First-principles data

We ran r²SCAN on tetragonal B3As2Sb (I-4m2) (P = 10 GPa) and found that its ΔV/V is -6.626 %.
We ran r²SCAN on SrMg2H6 (P4/mmm) (at 8 GPa) and found that its ΔV/V is -13.28 %.
When rhombohedral ScTiP2 (R-3m) (P = 5 GPa) is calculated with r²SCAN, the ΔV/V is -3.762 %.
When tetragonal Ge4AsP3 (I4mm) (P = 6 GPa) is calculated with r²SCAN, the ΔV/V is -6.267 %.
We ran r²SCAN on trigonal BaSi2 (P = 2 GPa) and found that its ΔV/V is -3.472 %.
We ran HSE on trigonal SrRuTeO6 (P312) (P = 20 GPa) and found that its ΔV/V is -14.41 %.
When tetragonal Co2NiAl (P4/mmm) (P = 3 GPa) is calculated with r²SCAN, the ΔV/V is -1.528 %.
When Ca3SSe2 (P-3m1) (at 2 GPa) is calculated with r²SCAN, the ΔV/V is -3.326 %.
When tetragonal PdNiSn4 (P4/mmm) (P = 2 GPa) is calculated with r²SCAN, the ΔV/V is -2.102 %.
When tetragonal Sr5SSe4 (I4/mmm) (P = 3 GPa) is calculated with r²SCAN, the ΔV/V is -5.579 %.
When Ba2Sc2O5 (P4/mmm) (at 6 GPa) is calculated with HSE, the ΔV/V is -4.649 %.
We ran GGA-PBEsol on B4P2AsSb (R3m) (at 6 GPa) and found that its ΔV/V is -3.866 %.
We ran r²SCAN on tetragonal Mg4ZnO5 (I4/mmm) (P = 9 GPa) and found that its ΔV/V is -4.551 %.
We ran r²SCAN on tetragonal ScNb2Mn3 (P4/mmm) (P = 4 GPa) (remark: doubtful: the cells may be in different spin or electronic states, so their differences needn't come from the stated change) and found that its ΔV/V is 8.317 %.
We ran r²SCAN on trigonal In2NP (P3m1) (P = 0.5 GPa) and found that its ΔV/V is -0.555 %.
We ran r²SCAN on NaBrF2 (P63/mmc) (at 16 GPa) and found that its ΔV/V is -23.75 %.
We ran r²SCAN on tetragonal FeIr2Rh (I-4m2) (P = 4 GPa) and found that its ΔV/V is -1.330 %.
When trigonal ZrVI6 (P-31m) (P = 8 GPa) is calculated with r²SCAN+D3(BJ) (remark: not the ground state), the ΔV/V is -22.98 %.
We ran r²SCAN on trigonal Mg2SeTe (P3m1) (P = 3 GPa) and found that its ΔV/V is -6.025 %.
When hexagonal ScTe (P63/mmc) (P = 4.5 GPa) is calculated with r²SCAN, the ΔV/V is -5.679 %.
When rhombohedral B6P (R-3m) (P = 10 GPa) is calculated with GGA-PBEsol, the ΔV/V is -4.394 %.
We ran HSE on tetragonal Tl2HgSiSe4 (I-42m) (P = 0.5 GPa) and found that its ΔV/V is -1.896 %.
When tetragonal SrAgBi (I41md) (P = 2 GPa) is calculated with r²SCAN, the ΔV/V is -4.343 %.
We ran HSE on BaSbAsO6 (P312) (at 16 GPa) and found that its ΔV/V is -11.40 %.